DFT-PBEsol run on Y₅Ge₃C (space group P6₃/mcm), (101̄2) surface finished: surface energy γ = 1.12 J/m2
DFT (r2SCAN) run on Ho2Ge2O7 (space group C2/m) finished: K0 = 138 GPa
hybrid DFT (HSE06) run on In₄MnON₄ (space group Cmc2₁) finished: computed band gap = 0.73 eV
DFT (r2SCAN) run on AlFe₄Si₃ (space group P4/mmm), Vac_Fe× defect finished: change in net spin moment caused by a single vacancy = 0.00 Bohr magnetons
DFT (r2SCAN) run on TaKSe₃ (space group Pnma) finished: net spin moment = 0.00 Bohr magnetons per atom
r2SCAN+rVV10 run on ReTh₃C₄ (space group Pmmm), (112) surface finished: surface energy γ = 1.68 J/m2
r2SCAN+rVV10 run on Na6HfSn2S9 (space group C2/m), (40-1) surface finished: surface energy γ = 0.60 J/m2
DFT (r2SCAN) run on Ni3Pd2Ag (space group P-1) finished: atomic volume = 13.3 Å³ per atom
r2SCAN+rVV10 run on ZnS (space group Pa3̄) finished: net spin moment = 0.00 Bohr magnetons per atom
HSE06 with spin-orbit coupling where it matters, averaged at 300 K, over all directions run on chalcopyrite GaAlAs2 (space group I-42d) finished: HSE06 mean hole effective mass mh* = 0.47 mₑ
DFT (r2SCAN) run on TiTa3O6 (space group R-3), (11-20) surface finished: surface energy γ = 1.28 J/m2
DFT (r2SCAN) run on Ba₂PbO₆S (space group Cmc2₁), (130) surface (remark: perhaps lowered by a distortion) finished: surface energy γ = 0.36 J/m2
DFT-PBEsol run on SrBiO3 (space group P21/c) finished: E_f = -1.91 eV per atom
DFT-PBEsol run on Ga₂Y₉SrS₈ (space group P2/m) finished: density ρ = 4.90 g/cc, E_compound − E_competing phases = 33 meV atom⁻¹, density of states at the Fermi level = 0.29 per eV per atom
r2SCAN+rVV10 run on Ni₃Ce₄N₇ (space group Immm) finished: net spin moment = 0.00 Bohr magnetons per atom
r2SCAN+rVV10 run on In₈ZnMg₃S₁₆ (space group P4̄m2) finished: atomic volume = 22.0 Å³ per atom